{"formula": "KLiHgF₆", "sg": "P312", "xc": "PBEsol", "lowest optical phonon at the zone centre (negative if imaginary) [cm⁻¹]": -94.49}
{"formula": "Lu₆NbO₁₂", "sg": "R3̄", "xc": "MACE-MPA-0 (machine-learned potential)", "volume [Å³/atom]": 12.9}
{"formula": "La₂Te₂S", "sg": "R3̄m", "xc": "vdW-DF2", "volume [Å³/atom]": 39.1}
{"formula": "InGa₅NPSb₄", "sg": "Pmm2", "xc": "r2SCAN", "lowest optical phonon at the zone centre (negative if imaginary) [cm⁻¹]": 46.36}
{"formula": "W2CuAl5", "sg": "P4/mmm", "xc": "mBEEF", "remark": "doubtful: it includes the strain energy of another functional's geometry", "formation energy [eV/atom]": -0.17}
{"formula": "Sr₄SbCl₅", "sg": "Immm", "case": "cell parameters taken from Ba₄SbCl₅", "xc": "HSE06", "theoretical band gap [eV]": 2.25}
{"formula": "C40 titanium disilicide", "xc": "PET-MAD-S 1.6 (machine-learned potential)", "formation energy [eV/atom]": -0.51, "lab value": "TiSi2 (orthorhombic, Fddd): formation enthalpy = -42.9 kcal/mol"}
{"formula": "SnHgSe₂", "sg": "P6₃mc", "xc": "vdW-DF2", "formation energy [eV/atom]": -0.13}